First-principles data

Q: What does r2SCAN+rVV10 give for Sn substituting for V (site 1 of 2) in SrNb2V2O11 (space group Cm) (1 in 4)?
A: The net spin magnetic moment per cell is 1 μB and the maximum local spin moment is 0.812 μB.

Task: estimate the SOGGA11 result for a neutral Y-site vacancy (VY) (8-fold site) in Y5Sb3 (space group No. 193) (Sb-rich environment, 32 atoms per supercell) (remark: doubtful: it includes the strain energy of another functional's geometry).
Answer: E_f -1.0 eV

Q: What does PET-OMat-S (machine-learned potential) give for the (100) UMn4P2 surface (space group No. 136) (7.0 Å slab)?
A: The specific surface energy is 2.3 J/m2.

Q: What does AM05 give for Mg2PtSn (space group No. 194)?
A: The E_form is -0.5 eV per atom.